DFT results

With r2SCAN with half a core hole, we obtain for an O atom (neighbours Ga at 1.79 Å (which has 4 O), Zn at 1.95 Å (5 O), Zn at 1.96 Å (4 O)) in non-crystalline InGaZnO$_{4}$ formed by cooling at 270 kelvin per picosecond (pristine structure from quench run 7, 1 eV line broadening, absolute energy scale set by the measured peak of ZnO) (remark: such values missed their lab check; a learned potential made the glass) an onset of the O K-edge absorption (where the cross-section reaches 0.25 Mb) of 532.09 eV, a centroid of the O K-edge absorption (over 528 to 548 eV) of 538.75 eV and a peak energy of the O K-edge absorption (the only peak) of 536.5 eV.